DFT results

[HSE06 hybrid DFT] interstitial O near the interface of amorphous HfO2 on amorphous SiO2, 4.0 Å into the amorphous SiO2 from interface 1, bonded to 2 O at charge +2, bonded to 3 Hf at charge -2 (remark: one site in one model; shallow levels aren't counted; the defect moves or rebonds away from this site; its depth differs with its charge): stable charge with the Fermi level at the VBM of amorphous HfO2 = 2 e, stable charge with the Fermi level at the CBM of amorphous HfO2 = -2 e